Simulation summary

GGA-PBEsol gives a perovskite cell of 8 CaTiO<sub>3</sub> units with co-substitution of 4 Ca by La and 4 Ti by Al (one quasirandom arrangement, vanishing stress tensor, sp. gr. P1, pseudocubic directions labeled so that a ≤ b ≤ c) (remark: not checked against measurements; the perovskite cell's tilts and polarity may come from its cation order) an average inter-octahedral bond angle at the shared anions of 161.2 degrees and a maximum absolute deviation of the lattice angles α, β, γ from 90° of 0.1 degrees.
r²SCAN+rVV10 gives perovskite-type SrSnO<sub>3</sub> (space group Pnma, zero stress, pseudocubic axes with a ≤ b ≤ c) (remark: not checked against measurements) an average inter-octahedral bond angle at the shared anions of 157.9 degrees.